DFT results

Compound	Method	Remark	Reaction energy relative to isolated adsorbed species, without coadsorbate interactions [eV]
step in which adsorbed Ru(C2H5) and adsorbed O react to give adsorbed Ru(CH3CH) and adsorbed OH on Ru(0001)	rev-vdW-DF2	this method puts whole depositions too far uphill	0.55
the reaction Al(CH3)2Cl* → Al(CH3)2* + Cl* on Mo(321)	optB88-vdW//rev-vdW-DF2	this method puts whole depositions too far uphill	-0.66